## Mg2Ni10As3P (C2)
HSE03 results
average DOS within approximately ±0.4 eV of the Fermi level: 0.437 states/eV per atom

## orthorhombic CaYZn₄ intermetallic (Immm, no. 71), neutral Y-site vacancy (V_Y), 24-atom supercell
r²SCAN results
average DOS within approximately ±0.4 eV of the Fermi level: 0.603 states/eV per atom

## hexagonal SrTiSn₃ intermetallic (P6₃/mmc, no. 194), vanadium-on-Ti substitution, sublattice concentration 1/6
HSE06 results
average DOS within approximately ±0.4 eV of the Fermi level: 0.385 states/eV per atom

## trigonal RuIrPd intermetallic (P3m1, no. 156)
optPBE-vdW results
average DOS within approximately ±0.4 eV of the Fermi level: 1.079 states/eV per atom

## orthorhombic NbCo intermetallic (Pmma, no. 51)
r²SCAN+rVV10 results
average DOS within approximately ±0.4 eV of the Fermi level: 0.998 states/eV per atom

## rhombohedral Ba₆Os₂N₆O (R3̄, no. 148)
LDA results
average DOS within approximately ±0.4 eV of the Fermi level: 0.699 states/eV per atom
largest single-site spin moment (m_max): 0.000 Bohr magnetons

## tetragonal ordered ScSe₀.₈S₀.₂ (I4/m, no. 87), Te-on-Se substitution (Te_Se), sublattice concentration 1/12
vdW-DF2 results
average DOS within approximately ±0.4 eV of the Fermi level: 0.576 states/eV per atom

## La5SnGe2 (Fmmm)
r²SCAN results
average DOS within approximately ±0.4 eV of the Fermi level: 1.076 states/eV per atom

## tetragonal Ba₄Sr₅Ir intermetallic (I4/mmm, no. 139)
EV93 results
average DOS within approximately ±0.4 eV of the Fermi level: 1.165 states/eV per atom

## TiCoGe (P31m), Ru substituting for Ge (next to 3 Co and 6 Ti), 1 in 9
r²SCAN+rVV10 results
average DOS within approximately ±0.4 eV of the Fermi level: 0.546 states/eV per atom
spin polarization around the Fermi energy: 3.96 %
total magnetization of the cell: 10 Bohr magnetons
largest single-site spin moment (m_max): 1.580 Bohr magnetons

## Ba2Ag4Zn3Ga (P-4m2), neutral Ag vacancy (site 1 of 3), 30-atom cell
PBEsol results
average DOS within approximately ±0.4 eV of the Fermi level: 0.546 states/eV per atom

## monoclinic Ca₆O₅F (C2/m, no. 12), Cl-on-O substitution (Cl_O) (site 3 of 3), sublattice concentration 1/15
BEEF-vdW results
average DOS within approximately ±0.4 eV of the Fermi level: 0.236 states/eV per atom